First-principles data

## K4Nb2OS10 [Pca2_1]
r2SCAN+rVV10 results
electron density of states mass: 3.7 m_e
effective density of conduction states at 300 K: 1.8e+20 per cm³
distance to the next conduction band: 0.00 eV
hole mass: 5.9 m_e
hole density of states mass: 6.9 m_e
effective density of valence states at 300 K: 4.5e+20 per cm³

## As2O12S3 [P2_1/c]
r2SCAN+rVV10 results
electron density of states mass: 2.9 m_e
effective density of conduction states at 300 K: 1.3e+20 per cm³
distance to the next conduction band: 0.00 eV
hole mass: 6.4 m_e
hole density of states mass: 5.3 m_e
effective density of valence states at 300 K: 3.1e+20 per cm³

## O2SSeSr2Zn2 [P3m1]
r2SCAN results
electron density of states mass: 0.28 m_e
effective density of conduction states at 300 K: 3.8e+18 per cm³
distance to the next conduction band: 0.59 eV
hole mass: 0.98 m_e
hole density of states mass: 2.4 m_e
effective density of valence states at 300 K: 9.5e+19 per cm³

## Bi17O43P5Pb5 [Cm]
r2SCAN results
electron density of states mass: 0.52 m_e
effective density of conduction states at 300 K: 9.5e+18 per cm³
distance to the next conduction band: 0.31 eV
hole mass: 7.6 m_e
hole density of states mass: 6.0 m_e
effective density of valence states at 300 K: 3.7e+20 per cm³

## F6GaInMn [P312]
r2SCAN+U results
electron density of states mass: 0.33 m_e
effective density of conduction states at 300 K: 4.7e+18 per cm³
distance to the next conduction band of its spin: 2.14 eV
distance to the conduction bottom of the other spin: 0.25 eV
hole mass: 1.9 m_e
hole density of states mass: 1.8 m_e

## AcCaO6Re [P312]
r2SCAN results
electron density of states mass: 1.6 m_e
effective density of conduction states at 300 K: 5.2e+19 per cm³
distance to the next conduction band: 0.30 eV
hole mass: 2.3 m_e
hole density of states mass: 2.2 m_e
effective density of valence states at 300 K: 7.9e+19 per cm³

## FeIn2Te4 [I-42m]
r2SCAN+rVV10 results
electron density of states mass: 0.35 m_e
effective density of conduction states at 300 K: 5.2e+18 per cm³
distance to the next conduction band of its spin: 0.58 eV
hole mass: 2.9 m_e
hole density of states mass: 4.1 m_e
effective density of valence states at 300 K: 2.1e+20 per cm³

## AgAlGe2O6 [C2/c]
r2SCAN results
electron density of states mass: 0.41 m_e
effective density of conduction states at 300 K: 6.7e+18 per cm³
distance to the next conduction band: 2.31 eV
hole mass: 4.6 m_e
hole density of states mass: 4.2 m_e
effective density of valence states at 300 K: 2.2e+20 per cm³